Within SevenNet-l3i5 (machine-learned potential), orthorhombic LaGaO₃ (remark: doubtful: the cell and its end members may not have kept one structure) is found to have an enthalpy of mixing ΔH_mix from the Pbcn end members La₂O₃ and Ga₂O₃ of -99.80 meV atom⁻¹.
triclinic lanthanum gallium oxide La₇GaO₁₂ in P1 was studied in SevenNet-l3i5 (machine-learned potential) (remark: doubtful: the cell and its end members may not have kept one structure), where its enthalpy of mixing ΔH_mix from the Pbcn end members La₂O₃ and Ga₂O₃ equals 29.59 meV atom⁻¹.